{"compound": "SiH3 on clean Cu(111)", "system": "coverage 1.14 per nm², intact", "method": "RPBE", "remark": "the same calculation in r2SCAN+rVV10 missed its lab check", "adsorption energy (negative if bound) [eV]": -1.69}
{"compound": "the reaction cyclo[CCCH2CH2CCHCH2CH]* → cyclo[CCCH2CH2CCCH2CH]* + H* on Rh(211)", "method": "rev-vdW-DF2", "remark": "this method missed its lab check", "activation barrier from the adsorbed reactant [eV]": 0.28}
{"compound": "InAs", "space_group": "F-43m", "system": "Si on In's site at the coherent twin boundary on (111), a rotation twin, charge +1", "method": "PBEsol on r2SCAN geometries", "remark": "not checked against measurements", "segregation energy (on the site nearest the fault plane, negative if bound, from the side of the polar fault on which the guest's energy is lower) [eV]": 0.024, "segregation energy (on the lowest site near the fault, negative if bound, from the side of the polar fault on which the guest's energy is lower) [eV]": -0.016}
{"compound": "α-cristobalite SiO2(101) with 4.9 F per nm²", "system": "band of the Si-F stretch of F bonded to Si (mixed with the motion of the slab's own bonds; 8 modes per cell), 1.6 nm² cell", "method": "rev-vdW-DF2", "remark": "such values missed their lab check in r2SCAN+rVV10", "harmonic wavenumber (intensity-weighted mean) [cm-1]": 940}
{"compound": "RuO2* → RuO* + O* on Ru(0001) already carrying 3.9 × 10¹⁴ C adatoms/cm²", "system": "1.02 nm² cell", "method": "RPBE//rev-vdW-DF2", "remark": "the search may have missed a lower arrangement of the layer; the clean surface was searched harder than the layer", "energy of the transition state less that on the clean surface, both relative to the gas [eV]": 0.17}
{"compound": "monoclinic HfO2", "space_group": "P21/c", "system": "interstitial Cu, charge +2, spin 1/2, about Ci symmetry, nucleus: Cu with 4 O at 1.90 to 1.91 Å and 2 Hf at 2.55 Å, part of the defect and with the most spin", "method": "HSE06", "remark": "transition-metal guests' couplings missed their lab check; the orbital term is left out, and may be large", "axial ⁶³Cu hyperfine coupling b (A∥ = a + 2b) [MHz]": -258}
{"compound": "c-indium oxide", "system": "point defect Zr_In, on the 24d site with 6 O neighbours at a mean 2.19 Å", "method": "HSE06", "distance from the Zr atom to its nearest neighbour, O (charge +1) [Å]": 2.06, "displacement of the Zr atom from the lattice site (charge +1) [Å]": 0.01}
{"compound": "polar orthorhombic (Pca21) HfO2 with Sc on 12.5% of the cation sites and Ta on 12.5% of the cation sites", "system": "stress-free, one quasi-random Hf24Sc4Ta4O64 cell, single domain, axis 1 the long one and 3 along the polarization as counted from fluorite", "method": "HSE06", "remark": "not checked against measurements", "piezoelectric constant d33 [pm/V]": -1.6, "piezoelectric constant d31 [pm/V]": -5.8, "piezoelectric constant d32 [pm/V]": -1.5, "piezoelectric constant d15 [pm/V]": -4.9, "piezoelectric constant d24 [pm/V]": 5.5, "piezoelectric constant d33,f of a clamped film (along c) [pm/V]": -3.38}